Simulation summary

Mg2MnN2 (Ibam) was studied in r2SCAN+rVV10, where its maximum local magnetic moment equals 3.68 μ_B, its saturation magnetisation μ_0M_s equals 0.00 T and its E(lowest non-FM order) − E(FM) equals -450 meV per magnetic atom. Mg8Sc24B32F3 (P3m1) was studied in r2SCAN, where its average surface energy of the equilibrium crystal shape equals 0.67 J/m^2, its area fraction of the dominant facet family in the Wulff shape equals 74 %, its flatness of the equilibrium crystal shape equals 6.78, its elongation of the equilibrium crystal shape equals 1, its Wulff shape sphericity Ψ equals 0.55 and its energy of formation of a 5 nm nanocrystal equals -0.751 eV atom⁻¹.